Simulation summary

Q: What does PBEsol give for CsTaN2 (cesium tantalum nitride) in Fd-3m, cubic (same cell size and shape as CsVN2) (remark: without LO-TO splitting)?
A: The highest phonon wavenumber at q = 0 (without LO–TO splitting) is 1458 1/cm.

Task: estimate the r²SCAN result for Pb4SiGe3 in P3m1 (remark: without LO-TO splitting).
Answer: highest phonon wavenumber at q = 0 (without LO–TO splitting) 332 1/cm